Crystal	Case	Theory	Remark	ε∞ (mean)
polar o-phase ZrO2:Ce (12.5% of cations) with the Ce atoms clustered on neighbouring sites	no applied stress or strain, modeled with a Zr28Ce4O64 cell	DFT (LDA)	not checked against measurements	5.80
tetragonal (P42/nmc) Hf0.5Zr0.5O2 with Cd on 9.38% of the cation sites and compensating vacancies on 4.69% of the O sites	stress-free, one quasi-random Zr15Hf14Cd3O61 cell	DFT-PBEsol	not checked against measurements; the tetragonal cell is distorted, and is tetragonal only on average; the cell is held, and may deform if free	5.28